DFT results

| Compound | Space group | System | Method | Remark | Result |
|---|---|---|---|---|---|
| polar dissociation of an isolated TiF(OH)₃ molecule to TiF(OH)₂⁺ and OH⁻ by electron impact | - | - | r2SCAN-D4//ωB97X-D3(BJ) | not checked against measurements | Eth (thermochemical, 0 K) 10.78 eV |
| the gas-phase reaction TeH(SiMe3) → Te + SiHMe3 | - | - | ωB97M(2)//PBE0-D3(BJ) | not checked against measurements; spin-orbit coupling is treated only roughly | reaction enthalpy ΔHr at T = 298 K 170.8 kJ mol⁻¹ |
| reaction TiBr4* + Si* → TiBr3* + SiBr* on Si-terminated C54-TiSi2(111) precovered with 8.8 Si per nm² | - | 1.36 nm² cell | optB88-vdW//rev-vdW-DF2 | the same calculation in rev-vdW-DF2 missed its lab check on clean surfaces' barriers | transition-state energy relative to the separately adsorbed reactants 0.69 eV; difference in gas-referenced transition-state energy between the covered and clean surfaces (covered − clean) 0.90 eV |
| AlRu | Pm3̄m, no. 221 | Ru vacancy | RPBE + defect scattering theory | not checked against measurements | Δρ0/c in the dilute limit 6.05 μΩ cm per at.% |
| amorphous In-Zn oxide (In:Zn = 1:1) | - | In atom (bonded to 5 O and 1 H; to 5 O without the defect; 2.35 Å from the defect) at an O vacancy holding two H (charge +2; as one H on metal and a hydroxyl; the missing O was bonded to 4 In; nearest metals In at 1.9 Å, In at 2.2 Å, In at 2.3 Å, In at 2.3 Å and Zn at 3.5 Å) | r2SCAN meta-GGA | such values missed their lab check, which had only other elements; a learned potential made the glass | nuclear quadrupole interaction constant C_Q(¹¹⁵In) 162 MHz; quadrupole asymmetry parameter η 0.57 |
| α-cristobalite SiO2(101) with 4.9 single silanols per nm² | - | Hf atom (in C13H17Hf; bonded to 11 C, and to O of the surface) of the adsorbed product of the step O-H* + Hf(MeCp)2Me(OMe) → O-Hf(MeCp)2Me* + MeOH, coverage 0.61 per nm² | r2SCAN+rVV10 | the product may have lower forms | shortest Hf–C bond 2.26 Å; d_max(Hf–C) 2.54 Å; adsorbate–surface Hf–O bond length 2.00 Å; vertical distance above the highest heavy atom of the adsorbate-free surface 2.1 Å |
| an isolated pair of neutral Co and Y atoms | - | lowest electronic state found, the interaction energy over the bare nuclei's repulsion | scalar-relativistic r2SCAN | not checked against measurements | φ(r = 0.25 Å) 0.176; φ(r = 0.3 Å) 0.139; φ(r = 0.35 Å) 0.107; φ(r = 0.4 Å) 0.0854; φ(r = 0.45 Å) 0.0689; φ(r = 0.5 Å) 0.0558 |
| Nb₂N | P3̄1m, no. 162 | Ag at the N position, the lowest of the inequivalent sites, rich limits set by the pure elements or spontaneous vacancies, ignoring other compounds | optB86b-vdW on r2SCAN geometries | not checked against measurements | dissolution energy of Ag from bulk Ag (Nb-rich) 5.79 eV; dissolution energy of Ag from bulk Ag (N-rich) 8.94 eV |
| ZrCl | R-3m | r2SCAN structure | LAK | without dispersion, so weakly bound layers or chains may lie too far apart; the lattice has imaginary phonons at 295 K in one or more functionals | ballistic conductance per unit area across the (0001) plane 0.00721 ×10¹⁵ S/m²; ballistic conductance per unit area across the (101̄0) plane 0.0738 ×10¹⁵ S/m²; ballistic conductance per unit area across the (112̄0) plane 0.0739 ×10¹⁵ S/m²; ballistic conductance per unit area across the (101̄1) plane 0.0734 ×10¹⁵ S/m² |
| clean Ru(0001) | - | reaction Hf(NO3)4 → HfN4O12* (with its ring open) at a full inhibitor layer of aniline (bound by aniline → C6H6N* + ½ H2; 1.9 per nm²), less one molecule per cell,, 1.57 nm² cell, gas at 10 Pa | transition-state theory on rev-vdW-DF2//r2SCAN+rVV10 | not checked against measurements; from a constrained structure, not a true saddle; other bonds change too; with estimated vibrations | log10(k_rev/s⁻¹) at 250 °C -20.0 |
| wurtzite AlN | - | H at the N position | DD-RSH-CAM | - | d_min(H–Al), q = -2 1.74 Å; H off-site displacement, q = -2 1.34 Å |
| OH-terminated amorphous Ta₂O₅ (4.7 OH nm⁻²) | - | reaction O-H* + Mo(C6H6)2 → O-Mo(C6H6)(C6H6·H)*, 1.27 nm² cell, gas at 10 Pa | transition-state theory on HSE06-D3(BJ)//r2SCAN+rVV10 | r2SCAN+rVV10 missed its lab check on sticking probabilities; a lower path may exist; a structure isn't fully relaxed; one patch of a glass that a learned potential made; the product can fall back, so it assumes a further step that takes 1 s; the slab has a lower form | log10(net TOF / s⁻¹) at 150 °C, without competing reactions -3.4; log10(net TOF / s⁻¹) at 250 °C, without competing reactions -3.6; log10(net TOF / s⁻¹) at 350 °C, without competing reactions -5.2; log10(net TOF / s⁻¹) at 450 °C, without competing reactions -6.4 |
| gas-phase reaction GaMe2(NiPr2) → GaHMe2 + iPrN=CMe2 | - | - | PBE0-D3(BJ) | not checked against measurements | enthalpy of activation at 298 K (one step) 131.0 kJ mol⁻¹; ΔS^‡ for one step at 298 K, 1 bar -11 J/(mol K) |
| amorphous indium-gallium oxide (3:1 In:Ga) | - | O atom (bonded to 4 In; 2.49 Å from the defect) at interstitial H (charge -1; as H on metal; nearest metals In at 1.8 Å, In at 1.9 Å, Ga at 3.1 Å, In at 3.2 Å and In at 3.4 Å) | LAK on r2SCAN geometries | such values missed their lab check; a learned potential made the glass; usually not the lowest form at this charge; includes a lasting rearrangement of the glass | C_Q(¹⁷O) -2.90 MHz |
| gaseous NiCl2(OMe2) | - | name: dichloro(dimethyl ether)nickel | r2SCAN-D4//ωB97X-D3(BJ) | not checked against measurements; a ground state's spin is unsure | adiabatic IP 9.50 eV |
| zincblende AlP | F4̄3m, no. 216 | Ta interstitial defect | DD-RSH-CAM | a lower state may be missing; this method missed its lab check on levels | ZPL energy for hole capture by the +1 charge state 1.44 eV; Franck–Condon relaxation energy on hole trapping by the +1 charge state 0.19 eV; mean phonon energy Eph for capture of a hole by the +1 charge state 47 meV; HR factor S, lower limit (h⁺ capture, charge state +1) 4.0; crossing-point barrier for nonradiative multiphonon hole capture by the center in charge state +1 2.11 eV; luminescence band maximum for radiative capture of a hole by the defect with charge +1 1.25 eV |
| gas-phase reaction CuCl(SMe2) → CuCl + Me2S | - | - | ωB97M-V//PBE0-D3(BJ) | this method missed its lab check | bond dissociation enthalpy, ΔH_298 161.9 kJ mol⁻¹; ΔG_rxn at 298 K and 1 bar 120 kJ mol⁻¹; ΔG_rxn at 500 K and 1 bar 90 kJ mol⁻¹; ΔG_rxn at 700 K and 1 bar 61 kJ mol⁻¹ |
| gas-phase dissociative ionization e⁻ + InMe2(SMe) → InMe2 + SMe⁺ + 2 e⁻ | - | - | CCSD(T)//ωB97X-D3(BJ) | not checked against measurements | Eth (thermochemical, 0 K) 12.39 eV |
| He + Mg system (two neutral atoms in free space) | - | lowest electronic state found, spin-unrestricted | scalar-relativistic r2SCAN | - | difference between the numbers of majority- and minority-spin electrons at 3.25 Å 0.00 |
| wurtzite Zn₀.₆₇Mg₀.₃₃O with 8.33% Ca on the cation sublattice | - | stress-free, one quasi-random Zn28Mg16Ca4O48 cell | DFT-LDA | not checked against measurements | cell parameter a 3.253 Å; lattice parameter c 5.118 Å |
| gas-phase dissociative electron attachment e⁻ + TeCl(NEtMe) → Te(NEtMe)⁻ + Cl | - | - | r2SCAN-D4//ωB97X-D3(BJ) | not checked against measurements | Eth (thermochemical, 0 K) 1.17 eV |
| polar orthorhombic (Pca21) Hf0.5Zr0.5O2 with Mn on 9.38% of the cation sites and compensating vacancies on 4.69% of the O sites | - | stress-free, one quasi-random Zr15Hf14Mn3O61 cell | r2SCAN meta-GGA | - | mean static k value at fixed strain 24.9; long-axis (a) static dielectric constant, strain-clamped 20.9; static relative permittivity εr along the b axis at constant strain 25.5; static relative permittivity εr along the polar c-axis at constant strain 28.3 |
| bixbyite In₂O₃ | - | P at the O position, charge +5, P relaxed off the site, like an interstitial beside a vacancy | HSE06 hybrid DFT | - | distance r(P–O) to the nearest O (counting atoms neighbouring P or its initial position) 1.56 Å; d(P–O) for the 2nd–3rd closest O neighboring P or its starting site 1.57 Å; distance r(P–In) to the nearest In (counting atoms neighbouring P or its initial position) 2.50 Å; d(P–In) for the 2nd closest In neighboring P or its starting site 3.00 Å; phosphorus–indium separation (3rd closest In atom neighbouring P or its initial position) 3.02 Å; distance r(P–In) to the 4th nearest In (counting atoms neighbouring P or its site before relaxation) 3.97 Å |
| K | Im-3m | r2SCAN structure | r2SCAN meta-GGA | - | ballistic conductance per unit area across the (001) plane 0.328 ×10¹⁵ S/m²; ballistic conductance per unit area across the (110) plane 0.327 ×10¹⁵ S/m²; ballistic conductance per unit area across the (111) plane 0.327 ×10¹⁵ S/m² |